First-principles data

Crystal & Space group & Case & Method & Remark & Result \\
\hline
NiSi & No. 62 & C atoms randomly occupying interstitial sites, 6.2 per 100 lattice sites, begun on the site that a learned potential chose & DFT (PBEsol) & the interstitials may not be on their most stable site; many defects may have changed form on relaxing; a cell changed shape, which a film might not allow & energy change per interstitial when started instead from the DFT-search site -0.06 eV \\
NiAl & No. 221 & C atoms randomly occupying interstitial sites, 11.8 per 100 lattice sites, begun on the site that a DFT search chose & LDA on PBEsol geometries & the interstitials may not be on their most stable site; many interstitials left their starting site; many defects may have changed form on relaxing; a cell changed shape, which a film might not allow; not fully relaxed & ΔE per interstitial when the relaxation is started instead from the site chosen by a machine-learned potential 0.03 eV \\